In3Al2P3As2 (Cm), +0.75% biaxial strain in the (001) plane; PET-OMat-S (machine-learned potential); volume 25.3 Å³/atom
pyrochlore Y2Hf2O7, [001] axis strained uniaxially by +2%; PBE; calculated band gap 3.14 eV
trigonal In2GaAs3 (P3m1, no. 156); r2SCAN; bulk modulus 60 GPa
rhombohedral ScInGa2O6 (R3, no. 146); MACE-MPA-0 (machine-learned potential) (remark: without LO-TO splitting); top optical phonon 626 cm-1
trigonal MnFePtCo9 (P3m1, no. 156), (0001) in-plane biaxial strain of -2%; SevenNet-0 (machine-learned potential); energy relative to the unstrained cell 8.688 meV/atom; mean in-plane stress, positive in tension -6.083 GPa
cubic Ca3Au8 (Im-3m, no. 229), pressurized to 3 GPa; PBEsol; calculated band gap 0.00 eV
orthorhombic Mg2Cd2SSeTe2 (Pmm2, no. 25); PBEsol; hole mass (harmonic mean over directions) 0.294 m_e
trigonal TaMoS2Se2 (P3m1, no. 156); PBE+D3(BJ); volume 19.2 Å³/atom
orthorhombic Ba2SrTi3O9 (Cmmm, no. 65), [100] axis strained uniaxially by +1.2%; r2SCAN; volume 12.6 Å³/atom
Ni2AuSn (Pm-3m); MACE-MPA-0 (machine-learned potential); energy of formation -0.06 eV/atom
rhombohedral LiBTe2 (R3m, no. 160); PBE; energy of formation 0.03 eV/atom
orthorhombic NaAgH2O2 (P21212, no. 18), [100] axis strained uniaxially by +3%; PBEsol; calculated band gap 1.38 eV
orthorhombic CoAgCu2 (Pmm2, no. 25); PBEsol; volume 12.6 Å³/atom
hexagonal Pt2Au2CdGe (P-6m2, no. 187); MACE-MPA-0 (machine-learned potential); lowest optical phonon at the zone centre (negative if imaginary) -67.99 cm⁻¹
tetragonal CsKAgInCl6 (P42/mmc, no. 131); WC (remark: doubtful: it includes the strain energy of another functional's geometry); energy of formation -1.40 eV/atom
rhombohedral LiMn4O8 (R-3m, no. 166), +2% strain along the [0001] axis, no transverse cell relaxation; PBEsol (remark: doubtful); density of states within about 0.4 eV of the Fermi level 0.312 states/eV per atom; spin polarisation near the Fermi level -98.72 %